Compound  System  Theory  Remark  Result
amorphous-state ZrF4  ligand transfer F* + SiCl2(CH3)2 → Cl* + SiFCl(CH3)2, which hands Cl to a top Zr atom (originally bonded to 6 F), 1.39 nm² slab cell  r2SCAN+rVV10  one site of one small amorphous model  Bader charge of the reacting F atom at the transition state -0.82 e; Bader charge of the reacting Zr atom at the transition state 2.85 e; Bader charge of the reacting Si atom at the transition state 2.93 e; Bader charge of the reacting Cl atom at the transition state -0.62 e
α-AlF3(01-12) at the hexacoordinated surface site  ligand transfer F* + Al(C2H5)3 → C2H5* + AlF(C2H5)2, which hands C2H5 to a top Al atom (originally bonded to 6 F), 1.92 nm² slab cell  r2SCAN+rVV10  -  Bader charge of the reacting F atom at the transition state -0.91 e; Bader charge of the reacting C atom at the transition state -0.84 e